| formula | symmetry | method | vibrational Helmholtz free energy at 50 K [meV/atom] | vibrational Helmholtz free energy at 100 K [meV/atom] | vibrational Helmholtz free energy at 200 K [meV/atom] | vibrational Helmholtz free energy at 298 K [meV/atom] | vibrational Helmholtz free energy at 600 K [meV/atom] | vibrational Helmholtz free energy at 1000 K [meV/atom] |
|---|---|---|---|---|---|---|---|---|
| antiperovskite Mn3SnN | Pm-3m | r2SCAN | 41 | 39 | 24 | -1 | -118 | -332 |